{"compound": "polar orthorhombic (Pca21) Hf0.5Zr0.5O2 with Be on 3.12% of the cation sites and compensating vacancies on 1.56% of the O sites", "system": "(111) film at +2% biaxial strain, one quasi-random Zr16Hf15BeO63 cell, single domain, axis 1 the long one and 3 along the polarization as counted from fluorite", "method": "LDA", "remark": "not checked against measurements", "elastic constant C11 [GPa]": 330, "elastic constant C22 [GPa]": 384, "elastic constant C33 [GPa]": 374, "elastic constant C23 [GPa]": 123, "elastic constant C13 [GPa]": 100, "elastic constant C12 [GPa]": 127}
{"compound": "a-Si₂N₂O with mixed termination (1.7 NH₂ + 3.4 OH + 3.4 NH per nm²)", "system": "reaction O-H* + Si3H8 → O-SiH(SiH3)2* + H2, 1.18 nm² periodic slab, gas held at 10 Pa", "method": "transition-state theory on rev-vdW-DF2//r2SCAN+rVV10", "remark": "this method missed its lab check on sticking probabilities; its edge-sharing tetrahedra may be unusually reactive; one patch of a glass that a learned potential made; the slab has a lower form", "log10 of the net rate per site in s⁻¹, ignoring competing reactions (150 °C)": -10.6, "log10 of the net rate per site in s⁻¹, ignoring competing reactions (250 °C)": -8.7, "log10 of the net rate per site in s⁻¹, ignoring competing reactions (350 °C)": -7.4, "log10 of the net rate per site in s⁻¹, ignoring competing reactions (450 °C)": -6.5}
{"compound": "2H-MoS2", "space_group": "P63/mmc", "system": "Y on Mo's site, in the growth that favours it most, with chemical potentials relative to the elements of -5.95 eV for Y and -2.81 eV for Mo", "method": "r2SCAN+rVV10 with HSE06 band edges", "remark": "the defect may not keep this charge in a larger cell; not checked against measurements", "formation energy with Fermi level at valence band top (charge +1) [eV]": 4.31}
{"compound": "non-crystalline In₂O₃", "system": "In atom (bonded to 5 O at 2.02 to 2.16 Å), pristine structure from quench run 3", "method": "r²SCAN", "remark": "such values missed their lab check, which had only other elements; a learned potential made the glass", "quadrupole coupling C_Q of ¹¹⁵In [MHz]": -89, "field-gradient asymmetry η": 0.74}
{"compound": "cubic W (wolfram)", "space_group": "Im3̄m, #229", "system": "free-standing (110) slab, 1.12 nm thick,, 5 ML thick", "method": "RPBE on rescaled r2SCAN geometries", "density of states at the Fermi level [states/(eV atom)]": 0.743}
{"compound": "hexagonal Al₅W intermetallic", "space_group": "P6₃22, #182", "system": "point defect Wᵢ", "method": "r2SCAN + defect scattering theory", "remark": "not checked against measurements; only the initial slope, as a whole at.% may add far less; a host atom left its site as it relaxed; may depend on the cell's size", "residual resistivity in the dilute limit (averaged over directions) [μΩ cm per at.%]": 67.2, "residual resistivity in the dilute limit (along a) [μΩ cm per at.%]": 60.2, "residual resistivity in the dilute limit (along c) [μΩ cm per at.%]": 81.1}
{"compound": "aqueous half-reaction [Fe(H3SiO4)(H2O)5]²⁺ + e⁻ ⇌ [Fe(H3SiO4)(H2O)5]⁺", "system": "ligand, in any protonation state: silicate", "method": "ωB97M-V/SMD//B3LYP-D4 with no outer waters and a literature proton hydration energy", "remark": "this method missed its lab check; the method's mean absolute error on like measurements is 0.49 V", "standard reduction potential vs SHE [V]": 1.23}
{"compound": "bare Pt(111)", "system": "reaction Hf(NMe2)4 → C8H23HfN4* + H* (by C-H scission; Hf(NMe2)4 = tetrakis(dimethylamido)hafnium) at a full inhibitor layer of ethanol (bound by EtOH → C2H5O* + ½ H2; 4.2 per nm²), 1.67 nm² cell, gas at 10 Pa", "method": "transition-state theory on optB88-vdW//r2SCAN+rVV10", "remark": "not checked against measurements; from a constrained structure, not a true saddle; the reference layer relaxed to a lower form; with estimated vibrations", "log10 of the reverse rate constant in s⁻¹ (250 °C)": 8.8, "log10 of the reaction probability per collision (250 °C)": -1.7}
{"compound": "dissociative ionization of gaseous Mo(CO)₅(N₂) by electron impact to give Mo(CO)₅ + N₂⁺ + 2 e⁻", "method": "ωB97M-V//ωB97X-D3(BJ)", "remark": "not checked against measurements", "thermochemical threshold energy at 0 K [eV]": 16.72}
{"compound": "an isolated pair of neutral Ti and I atoms", "system": "lowest electronic state found, relative to the separate atoms", "method": "scalar-relativistic PBE0", "remark": "not checked against measurements", "interaction energy (0.6 Å apart) [eV]": 1073.0, "interaction energy (0.7 Å apart) [eV]": 633.2, "interaction energy (0.8 Å apart) [eV]": 401.2, "interaction energy (0.9 Å apart) [eV]": 266.6, "interaction energy (1 Å apart) [eV]": 180.1, "interaction energy (1.1 Å apart) [eV]": 120.4}
{"compound": "Ta adatom on suspended single-layer 1H-MoS₂ with a single Nb_Mo substitution", "method": "rev-vdW-DF2 on r2SCAN+rVV10 geometries", "remark": "not checked against measurements; assumes that the spin changes freely; a lower state that displaces an atom of the sheet isn't counted", "barrier to pass through the sheet from its deepest site [eV]": 2.26}
{"compound": "MoF₆ on low-cristobalite SiO₂(101) with OSiMe3 and OH densities of 2.4 and 2.4 per nm², respectively", "system": "molecular adsorbate, areal density 0.61 nm⁻²", "method": "RPA@PBEsol//r2SCAN+rVV10", "remark": "not checked against measurements; one of several forms of this termination", "adsorption energy (negative if bound) [eV]": -0.18}
{"compound": "CH₃CHCl⁻ formation by electron attachment to gas-phase C₂H₅Cl with loss of a neutral hydrogen atom", "system": "parent molecule: chloroethane", "method": "ωB97M-V//ωB97X-D3(BJ)", "remark": "not checked against measurements", "thermochemical threshold energy at 0 K [eV]": 3.59}
{"compound": "Ga vacancy with added 2 H near the interface of amorphous HfO₂ on amorphous InGa₃Zn₂O₈", "system": "3.0 Å into the a-InGa₃Zn₂O₈ from interface 1", "method": "HSE06", "remark": "one site in one model; includes a wider rearrangement of the stack; the passivant doesn't stay bonded at the defect; an unsure charge correction; not checked against measurements", "binding energy (positive if bound) relative to 2 free H atoms (Fermi level at mid-gap of amorphous InGa3Zn2O8) [eV]": 8.87}
{"compound": "Sc-doped tetragonal (P42/nmc) Hf₀.₅Zr₀.₅O₂ with Sc on 12.5% of cation sites and compensating vacancies on 3.12% of O sites", "system": "in-plane cell vectors of the polar phase's (111) plane scaled by 0% biaxial strain, own orientation of lowest energy, one special quasi-random Hf₁₄Zr₁₄Sc₄O₆₂ cell", "method": "r2SCAN+rVV10", "remark": "this method missed its lab check", "mean static permittivity (at fixed strain)": 47.6, "static permittivity normal to the film (at fixed strain, with its fourfold axis at about 55° to the film's normal)": 38.0, "lowest principal static permittivity (at fixed strain)": 20.0, "middle principal static permittivity (at fixed strain)": 48.6, "highest principal static permittivity (at fixed strain)": 74.2}
{"compound": "MgO", "space_group": "Fm-3m", "system": "interstitial F, charge -1", "method": "r²SCAN", "on-site force constant of F (in any direction) [eV/Å²]": 22.2}